At the r²SCAN+rVV10 level, (1-ethyl-1,4-cyclohexadiene)(ethylbenzene)ruthenium adsorbed on bare C54-TiSi2(001) (1.57 nm² cell) (remark: the adsorbed molecule has a nearly broken bond; the slab has a lower form) shows a supercell dipole moment change due to adsorption, positive when the positive end points to the vacuum of 0.38 e Å, a work function change upon adsorption of -0.46 eV, a ZPE correction to the adsorption energy of -0.03 eV and a ΔS_ads^harm at 250 °C, 1 bar of -192 J/(mol K).
At the r²SCAN+rVV10 level, tricarbonyl(trimethylenemethane)ruthenium adsorbed on aminated monoclinic HfO2(001), with 3.8 bridging NH2 and 3.8 bridging OH per nm² (1.06 nm² cell) (remark: a lower, reacted state exists; the slab has a lower form) shows a supercell dipole moment change due to adsorption, positive when the positive end points to the vacuum of 0.31 e Å, a ZPE correction to the adsorption energy of 0.01 eV and a ΔS_ads^harm at 250 °C, 1 bar of -179 J/(mol K).
According to r²SCAN+rVV10, H2 adsorbed on wurtzite CoO(0001) with 5.7 bridging OH per nm² (a model of cobalt's native oxide), carrying the product of MoOF4 → MoOF3* + F* (1.40 nm² cell) (remark: the precursor's own reaction is doubtful) has a supercell dipole moment change due to adsorption, positive when the positive end points to the vacuum of -0.01 e Å, a ZPE correction to the adsorption energy of 0.06 eV and a ΔS_ads^harm at 250 °C, 1 bar of -75 J/(mol K).
According to r²SCAN+rVV10, H2 adsorbed on a full inhibitor layer of trimethoxy(propyl)silane (bound by Si(nPr)(OMe)3 → SiC6H15O3* + ½ H2; 1.8 per nm²) on pristine Pt(111) (1.67 nm² cell) has a supercell dipole moment change due to adsorption, positive when the positive end points to the vacuum of 0.00 e Å, a work function change upon adsorption of 0.00 eV, a ZPE correction to the adsorption energy of 0.07 eV and a ΔS_ads^harm at 250 °C, 1 bar of -82 J/(mol K).
According to r²SCAN+rVV10, bis(ethylcyclopentadienyl)manganese adsorbed on pristine Ru(0001) (1.01 nm² cell) (remark: crowded by its periodic images; the adsorbed molecule has a nearly broken bond) has a supercell dipole moment change due to adsorption, positive when the positive end points to the vacuum of 0.99 e Å, a work function change upon adsorption of -1.80 eV, a ZPE correction to the adsorption energy of -0.13 eV and a ΔS_ads^harm at 250 °C, 1 bar of -264 J/(mol K).
At the r²SCAN+rVV10 level, MoCl5 adsorbed on NH2/H-terminated Si(100)-(2×1) (one of each per dimer, all NH2 on the same side of the dimer row) (1.18 nm² cell) (remark: includes a rearrangement of the surface; the adsorbed molecule has a nearly broken bond) shows a supercell dipole moment change due to adsorption, positive when the positive end points to the vacuum of -1.19 e Å, a ZPE correction to the adsorption energy of 0.18 eV and a ΔS_ads^harm at 250 °C, 1 bar of -189 J/(mol K).
At the r²SCAN+rVV10 level, bis(ethylbenzene)molybdenum adsorbed on 4H-SiC(0001) slab with every top-layer silicon atom terminated by one OH group (0.98 nm² cell) (remark: an electron probably moves on adsorption; on the hexagonally stacked one of this polytype's two terraces) shows a supercell dipole moment change due to adsorption, positive when the positive end points to the vacuum of 0.04 e Å, a ZPE correction to the adsorption energy of 0.03 eV and a ΔS_ads^harm at 250 °C, 1 bar of -196 J/(mol K).
According to r²SCAN+rVV10, H2 adsorbed on β-Si3N4(0001) with 6.0 OH and 6.0 NH per nm², carrying the product of Ru(chd)(CO)3 → Ru(chd)(CO)2* + CO (1.50 nm² cell) (remark: the reference surface relaxed to a lower form; the slab has a lower form) has a supercell dipole moment change due to adsorption, positive when the positive end points to the vacuum of 0.01 e Å, a ZPE correction to the adsorption energy of 0.06 eV and a ΔS_ads^harm at 250 °C, 1 bar of -75 J/(mol K).
At the r²SCAN+rVV10 level, HfCl4 adsorbed on low-cristobalite SiO2(101) carrying 4.9 surface-bound OCH3 species per nm² (1.63 nm² cell) shows a supercell dipole moment change due to adsorption, positive when the positive end points to the vacuum of -0.71 e Å, a ZPE correction to the adsorption energy of 0.02 eV and a ΔS_ads^harm at 250 °C, 1 bar of -176 J/(mol K).
At the r²SCAN+rVV10 level, bis(acetylacetonato)dicarbonylruthenium adsorbed on clean (100)-oriented TiN surface (1.78 nm² cell) (remark: the adsorbed molecule has a nearly broken bond) shows a supercell dipole moment change due to adsorption, positive when the positive end points to the vacuum of -0.28 e Å, a work function change upon adsorption of 0.26 eV, a ZPE correction to the adsorption energy of -0.10 eV and a ΔS_ads^harm at 250 °C, 1 bar of -229 J/(mol K).